Calculated properties

When a Zn atom (bonded to 4 O at 1.94 to 2.08 Å) in a-InGaZnO$_4$ (cooling rate 270 K/ps) (melt-quench model no. 2, without defects) is calculated with r2SCAN (remark: such values missed their lab check; a learned potential made the glass), the C_Q(⁶⁷Zn) is -17.6 MHz and the EFG tensor asymmetry is 0.44.